La2Ni4Ge3As (P4mm)
functional: DFT (r2SCAN)
formation energy from the elements: -0.8 eV/atom

FrTbTe2 (R-3m)
functional: r²SCAN+rVV10
formation energy from the elements: -1.6 eV/atom

BaFeAgP (P4/nmm)
functional: DFT (r2SCAN)
formation energy from the elements: -0.6 eV/atom

AcPdGa (P-6m2)
functional: DFT (r2SCAN)
formation energy from the elements: -0.8 eV/atom

Ba4RhO (P2/m)
functional: r²SCAN+rVV10
formation energy from the elements: -1.0 eV/atom

Ca2MnIrO6 (P21/c)
functional: r²SCAN+U
formation energy from the elements: -2.2 eV/atom

NbVMo2 (P4/mmm)
functional: DFT (r2SCAN)
formation energy from the elements: -0.1 eV/atom

KTbP2O7·2H2O (P21/c)
functional: DFT (r2SCAN)
formation energy from the elements: -2.3 eV/atom

Pt6TlSn (P4/mmm)
functional: DFT (r2SCAN)
formation energy from the elements: -0.2 eV/atom

BaSr3Bi4O12 (P1)
functional: DFT (r2SCAN)
formation energy from the elements: -2.0 eV/atom

SrIn3Ga (I4mm)
functional: DFT (r2SCAN)
formation energy from the elements: -0.4 eV/atom

Rh2WIn (P4/mmm)
functional: DFT (r2SCAN)
formation energy from the elements: -0.3 eV/atom

Ba2CePaS6 (P21/c)
functional: r²SCAN+rVV10
formation energy from the elements: -2.3 eV/atom

NbAu2 (I4/mmm)
functional: DFT (r2SCAN)
formation energy from the elements: -0.1 eV/atom

YGa4 (Imma)
functional: DFT (r2SCAN)
formation energy from the elements: -0.4 eV/atom

LaY2Mg (Immm)
functional: DFT (r2SCAN)
formation energy from the elements: 0.0 eV/atom

Na6CoSe4 (P63mc)
functional: DFT (r2SCAN)
formation energy from the elements: -1.1 eV/atom

C19H15BINO2 (P-1)
functional: r²SCAN+rVV10
formation energy from the elements: -0.2 eV/atom

TiTaGaC (P-6m2)
functional: DFT (r2SCAN)
formation energy from the elements: -0.8 eV/atom

Ba2Ni2Zn (Immm)
functional: DFT (r2SCAN)
formation energy from the elements: 0.0 eV/atom

Na2Er2O(BO3)2 (P21/c)
functional: DFT (r2SCAN)
formation energy from the elements: -3.1 eV/atom

Cs2PbGa3F12 (R-3m)
functional: DFT (r2SCAN)
formation energy from the elements: -2.8 eV/atom

AgMn4S8 (F-43m)
functional: DFT (r2SCAN)
formation energy from the elements: -0.7 eV/atom

Mn2Co2Pd2GaAl (P-4m2)
functional: DFT (r2SCAN)
formation energy from the elements: -0.5 eV/atom

Ta2CoAl3 (R-3m)
functional: DFT (r2SCAN)
formation energy from the elements: -0.4 eV/atom

Na8Sb2Se (Immm)
functional: r²SCAN+rVV10
formation energy from the elements: -0.7 eV/atom

TiGa2Al (I-4m2)
functional: DFT (r2SCAN)
formation energy from the elements: -0.4 eV/atom

Ca10Si6F (I-42m)
functional: DFT (r2SCAN)
formation energy from the elements: -0.9 eV/atom

ScMgPd (P-62m)
functional: DFT (r2SCAN)
formation energy from the elements: -0.6 eV/atom

Rb7N12Se (R-3)
functional: DFT (r2SCAN)
formation energy from the elements: -0.3 eV/atom

Nb2MnPd9 (P4/mmm)
functional: DFT (r2SCAN)
formation energy from the elements: -0.4 eV/atom

CaBi2O4 (R-3m)
functional: r²SCAN+rVV10
formation energy from the elements: -1.8 eV/atom